Simulation summary

Calculations on rhombohedral Hf12Ta2Sn (R-3) with r²SCAN yield an atomic volume of 22 Å3/atom. Calculations on Cs2Np2O7 (C2/m) with r²SCAN yield a magnetic moment per atom of 0.0 μ_B/atom. With PBE, we obtain for Sc2HfO5 (Cmcm) an atomic volume of 14 Å3/atom. With HSE06, we obtain for orthorhombic BaSc2F8 (Cmmm) a calculated VBM–CBM gap of 8.6 eV. Calculations on K2Hg3Ge2Te8 (C2) with r2SCAN+rVV10 yield an enthalpy of formation of -0.4 eV atom⁻¹. Calculations on rhombohedral LaWN3 with r²SCAN yield a rigidity modulus of 57 GPa and a modulus of elasticity in tension of 155 GPa. Calculations on triclinic WXeOF6 (P1) with r2SCAN+D4 yield a magnetic moment per atom of 0.0 μ_B/atom. With r2SCAN+rVV10, we obtain for Ti2Te3 (P-3m1) a density of 5.93 g/cc, an energy relative to competing phases of 140 meV atom⁻¹, a cohesive energy Ec of 4.20 eV atom⁻¹ and a density of states at the Fermi level of 0.74 per eV per atom. Calculations on Cs2TlTaS4 (Cmc21) with r2SCAN+rVV10 yield a calculated VBM–CBM gap of 2.9 eV. With r²SCAN, we obtain for rhombohedral Mg2Ni3GaO8 (R3m) a magnetic moment per atom of 0.2 μ_B/atom. With r²SCAN, we obtain for rhombohedral KMgBr3 (R3m) an enthalpy of formation of -1.7 eV atom⁻¹. Calculations on tetragonal MnAu2 (I4/mmm) with r²SCAN (remark: the magnetic order is undecided) yield a magnetic moment per atom of 1.4 μ_B/atom. Measurements on it find a saturation moment per atom of 1.16 μB (in a saturating field, field-induced ferromagnetic state, above 20 kOe). With r²SCAN, we obtain for tetragonal GdPt (I4_1/amd) a density of 12.81 g/cc, an energy relative to competing phases of 31 meV atom⁻¹, a cohesive energy Ec of 6.10 eV atom⁻¹ and a density of states at the Fermi level of 0.59 per eV per atom. Calculations on trigonal TiNbC (P3m1) with r²SCAN yield a magnetic moment per atom of 0.2 μ_B/atom. Calculations on hexagonal CsNaTe (P6_3/mmc) with r²SCAN yield a magnetic moment per atom of 0.0 μ_B/atom. With PBE, we obtain for hexagonal Ca2Pt9Be4B2 (P6/mmm) a density of 11.93 g/cc, an energy relative to competing phases of 77 meV atom⁻¹, a cohesive energy Ec of 5.44 eV atom⁻¹ and a density of states at the Fermi level of 0.27 per eV per atom. Calculations on GeP (I4mm) with r2SCAN+rVV10 yield an enthalpy of formation of 0.1 eV atom⁻¹. Experimentally, GeP (C2/m) has a formation enthalpy of -21 kJ/mol, or -0.109 eV/atom (298.15 K). With a study of an altermagnet's splitting in HSE06 (with r2SCAN+rVV10's k-mesh correction), we obtain for monoclinic RaBaFe2O5 (C2) (remark: from a coarse k-mesh) a mean AM spin splitting at the HSE06 level of 0.057 eV. Calculations on monoclinic Tm3NiGe3 (C2/c) with PBE (remark: 4f moments left out) yield a magnetic moment per atom of 0.0 μ_B/atom. Calculations on trigonal CrTiS2 (P-3m1) with PBE yield a magnetic moment per atom of 0.0 μ_B/atom. Calculations on rhombohedral WTeS (R3m) with a fit to the RPA's screening (on r2SCAN's bands) yield a range-separation parameter of the model dielectric function of 1.34 Å⁻¹. Calculations on rhombohedral Sr3MoO6 (R-3) with r²SCAN yield an enthalpy of formation of -2.8 eV atom⁻¹. Calculations on orthorhombic KMnMoF6 (Pmmm) with r²SCAN yield a r2SCAN saturation magnetization μ_0M_s of 0.00 T. Calculations on CsAgAuSb (P3212) with HSE06 yield a calculated Eg^dir of 2.05 eV and a density of 5.00 g/cc.